Ta3N4 (Pm-3m) | DFT (PBEsol) | density ρ 12.86 g/cc | DOS(E$_F$) 0.22 per eV per atom
Na2BaMgP (P4/nmm) | r²SCAN+rVV10 | E$_f$ -0.55 eV/atom
SrSnS$_2$ (No. 227) | HSE06 hybrid DFT | theoretical minimum vertical gap between the valence and conduction bands 2.33 eV
YGaS2 (R-3m) | r²SCAN+rVV10 | net magnetic moment μ 0.00 μ_B/atom
SrNiP (P63/mmc) | r2SCAN meta-GGA | density ρ 4.95 g/cc | formation energy with respect to competing phases -26 meV per atom | cohesive energy per atom 4.23 eV/atom | DOS(E$_F$) 0.68 per eV per atom
CaLaRh2P2 (Imm2), compare: mixture | RPBE against the same mixture | ΔE$_{RPBE}$ vs. competing-phase mixture 29 meV per atom
Nb4SnB2S (P-6m2) | r²SCAN, fully quasi-harmonic | fully quasi-harmonic mean linear thermal expansivity at room temperature computed with r2SCAN 7.0 ×10⁻⁶ K⁻¹
ZnSb2 (P43212) | HSE06 hybrid DFT | theoretical minimum vertical gap between the valence and conduction bands 0.76 eV
SbSCl (No. 11) | HSE06 hybrid DFT | theoretical minimum vertical gap between the valence and conduction bands 2.47 eV
SrGa$_4$O$_7$ (No. 15) | r2SCAN meta-GGA | separation ΔE between the top valence band and the next lower band at the hole band edge 0.51 eV | minimum energy separation to the next conduction band for states near the CBM 2.64 eV | minimum VB1–VB2 splitting over states near the VBM 0.44 eV | energy of the lowest opposite-spin conduction state above the conduction band minimum 0.00 eV | depth of the highest opposite-spin valence state below the valence band maximum 0.00 eV
Pd$_4$Cu$_3$In (No. 123) | r2SCAN meta-GGA | E$_f$ -0.30 eV/atom
Ba$_2$(NO$_3$)(OH)$_3$ (No. 189) | r²SCAN, static, by perturbation theory | maximum co-polarised NLO coefficient d in the static limit 0.16 pm/V | powder-averaged static SHG coefficient 0.11 pm/V